The V_Co⁰ defect in Co₂RhNb₈Sb₄ in I-42m (30-atom supercell, referenced to the pure elements) was studied in GGA-PBEsol, where its ΔE_f equals 2.58 eV. ordered Ba₂Sn₀.₅Ge₀.₅O₄ in Pm was studied in r²SCAN, where its harmonic mean of the directional hole effective masses equals 1.228 m_e and its mixing enthalpy with respect to Ama2 Ba₂GeO₄ and Ama2 Ba₂SnO₄ equals 5.808 meV/atom. La2Pd4ZnHg3 in C222 was studied in GGA-PBEsol, where its calculated band-gap energy equals 0.00 eV. The V_Ge⁰ defect (site 7 of 11) in ordered Ge₀.₆₈₇₅Si₀.₃₁₂₅ in P3m1 (Si-rich limit, 48-atom supercell) was studied in GGA-PBEsol, where its ΔE_f equals 2.10 eV.